Computed values

K2Hf(BO3)2 (R-3m)
functional: DFT (r2SCAN)
potassium 3p occupation number per atom: 6.0
centre of gravity of the occupied K 3p states with respect to the top of the valence band: -11.96 eV
hafnium 5d occupation number per atom: 1.7
centre of gravity of the occupied Hf 5d states with respect to the top of the valence band: -3.99 eV
boron 2p occupation number per atom: 1.0
centre of gravity of the occupied B 2p states with respect to the top of the valence band: -4.65 eV